Simulation summary

## clean tungsten (110) surface, reaction [C5H14NSi]* + Mo(MeCp)(CO)2(NO) → MeCp* + [C5H14NSi]Mo(CO)2(NO)* (Mo(MeCp)(CO)2(NO) = dicarbonyl(methylcyclopentadienyl)(nitrosyl)molybdenum) at a full inhibitor layer of (dimethylamino)trimethylsilane (bound by SiMe3(NMe2) → SiC5H14N* + ½ H2; 2.0 per nm²), 1.48 nm² cell, gas at 10 Pa
transition-state theory on rev-vdW-DF2//r2SCAN+rVV10 results
remark: not checked against measurements; from a constrained structure, not a true saddle; the final products' energy is unknown; with estimated vibrations
log₁₀ of the net reaction rate per surface site (s⁻¹) at 150 °C, side reactions ignored: -40.2
log₁₀ of the net reaction rate per surface site (s⁻¹) at 250 °C, side reactions ignored: -33.5
log₁₀ of the net reaction rate per surface site (s⁻¹) at 350 °C, side reactions ignored: -28.9

## amorphous SiO2 with 4.1 OH per nm², reaction WF6 → WF5* + F* at a full inhibitor layer of acetic acid (bound by AcOH + OH* → C2H3O2* + H2O; 3.4 per nm²), 1.45 nm² cell, gas at 10 Pa
transition-state theory on r2SCAN+rVV10 results
remark: not checked against measurements; one patch of a glass that a learned potential made; other bonds change too; the product can fall back, so it assumes a further step that takes 1 s; the slab has a lower form; with estimated vibrations
log₁₀ of the net reaction rate per surface site (s⁻¹) at 250 °C, side reactions ignored: -11.9
log₁₀ of the net reaction rate per surface site (s⁻¹) at 400 °C, side reactions ignored: -12.4
log₁₀ of the net reaction rate per surface site (s⁻¹) at 550 °C, side reactions ignored: -12.8